Simulation summary

Calculations on I4/mcm Hf2Si(001) on Pm-3m RbHgF3(100) with r2SCAN+rVV10 (remark: this method failed a lab check: work of separation) yield an ideal work of separation of 5.15 J m⁻². With r2SCAN+rVV10 with HSE06 band edges, we obtain for a TiIr3 (111) [Pm-3m]/BeO (0001)A [P63mc] stack (remark: this method failed a lab check: a barrier's change between two metals on one substrate) an n-type SBH of 4.76 eV and a p-type SBH of 4.84 eV.